DFT results

[r²SCAN] Pd3Mg2Y (P4/mmm): real permittivity ε′ at 633 nm = -7.3, imaginary dielectric function ε_2(633 nm) = 9.1
[r2SCAN+rVV10] Ba6AsSe3S2 (C2/m): E(VB) − E(VB−1) in the spin channel of the valence-band maximum = 0.00 eV
[r²SCAN] IrPd2O6 (Pnnm): formation energy from the elements = -0.63 eV atom⁻¹
[r2SCAN+rVV10 shifted to the HSE06 gap] RhScCl6 (C2): RI (long-wavelength limit) = 2.03, electronic contribution to the dielectric constant = 4.13, optical constant n at 589 nm = 2.11, long-wavelength birefringence = 0.072, Δn(589 nm) = 0.089, Abbe number = 18